LiB6C (#38), Be_Li defect, 1 in every 8 substituted by PBEsol → energy of substitution 2.28 eV
Y2Cu2Te (P-6m2), Ni substituting for Cu (site 2 of 2), 1 in 12 by r2SCAN → energy of substitution -0.25 eV
AlFeMnMoV (#160), In_Al defect, 1 in every 7 substituted by PBEsol → energy of substitution 1.85 eV
Pt4Zr3Si4 (#12), Al_Si defect (next to 6 Pt and 3 Zr), 1 in every 12 substituted by PBEsol (remark: doubtful: it relaxed to a cell whose proportions differ from the given one's by over 8%) → energy of substitution -0.05 eV
Ir4La2AsP3 (#115), Pb_As defect, 1 in every 4 substituted by PET-OMAD-S (machine-learned potential) → energy of substitution 2.53 eV
Sn5Sr3 (#63), Ga_Sn defect (11-fold site), 1 in every 20 substituted by HSE06 (remark: doubtful: it includes the strain energy of another functional's geometry) → energy of substitution 0.10 eV
CrV2S6 (#2), Mo_Cr defect, 1 in every 4 substituted by SOGGA11 (remark: doubtful: it includes the strain energy of another functional's geometry) → energy of substitution 0.17 eV
InGa5P2As4 (Pmm2), Hg substituting for Ga (site 1 of 5), 1 in 10 by optB88-vdW (remark: doubtful: it includes the strain energy of another functional's geometry) → energy of substitution 1.79 eV
Mn5Si3-type Y5Si3, Pb_Y defect (8-fold site), 1 in every 30 substituted by BEEF-vdW (remark: doubtful: it includes the strain energy of another functional's geometry) → energy of substitution 1.79 eV
scandium iodide, Y_Sc defect in a sheet, 1 in every 8 substituted by PBEsol → energy of substitution -0.58 eV
Nb3Rh (Pm-3n), Ti substituting for Nb, 1 in 24 by r2SCAN → energy of substitution -0.35 eV
Cu2SrO2 (#141), Se_O defect, 1 in every 20 substituted by r2SCAN+rVV10 (remark: doubtful: it includes the strain energy of another functional's geometry) → energy of substitution 2.62 eV
RbICl (#2), Ba_Rb defect, 1 in every 10 substituted by BEEF-vdW (remark: doubtful: it includes the strain energy of another functional's geometry) → energy of substitution -1.91 eV
Al2CuCr (#123), vanadium atom occupying a chromium lattice site, 1 in every 8 substituted by PBEsol → energy of substitution -0.34 eV
α-Pd3Nb, Ag_Pd defect (site 1 of 2), 1 in every 27 substituted by PBEsol → energy of substitution 0.92 eV
MnCr2V (#139), Ni_Mn defect, 1 in every 8 substituted by r2SCAN (remark: doubtful: the cells may be in different spin or electronic states, so their differences needn't come from the stated change) → energy of substitution -5.89 eV
Ga2Pd5YLa (#123), Cd_Ga defect, 1 in every 8 substituted by r2SCAN → energy of substitution 1.33 eV
SnGaRu2Sc4 (#166), Al_Ga defect, 1 in every 4 substituted by OFR2 (remark: doubtful: it includes the strain energy of another functional's geometry) → energy of substitution 0.25 eV
PZT 50/50 (#8), N_O defect (next to 2 Zr), 1 in every 18 substituted by r2SCAN+rVV10 (remark: doubtful: it includes the strain energy of another functional's geometry) → energy of substitution 5.25 eV
NbLaNaKO5 (#129), Hf_Nb defect, 1 in every 4 substituted by optPBE-vdW (remark: doubtful: it includes the strain energy of another functional's geometry) → energy of substitution 1.02 eV
HfSn2PtS8 (P3m1), Se substituting for S (site 6 of 8), 1 in 24 by PET-OMat-S (machine-learned potential) (remark: doubtful: it includes the strain energy of another functional's geometry) → energy of substitution 0.14 eV
ZnAg2GeTe4 (#121), Br_Te defect, 1 in every 16 substituted by LDA (remark: doubtful: it includes the strain energy of another functional's geometry) → energy of substitution -0.80 eV
Al6Fe (#63), Ga_Fe defect, 1 in every 4 substituted by MACE-MPA-0 (machine-learned potential) → energy of substitution 2.46 eV
IrRuO4 (#65), N_O defect (next to 2 Ir and 1 Ru), 1 in every 16 substituted by SevenNet-l3i5 (machine-learned potential) → energy of substitution 2.51 eV